Simulation summary

crystal & space group & theory & remark & mixing enthalpy with respect to Cc LiTlSSe and Cc LiScSSe [meV atom⁻¹] \\
\hline
Li2ScTlS2Se2 & P1 & DFT-LDA & doubtful: it includes the strain energy of another functional's geometry & 8.660 \\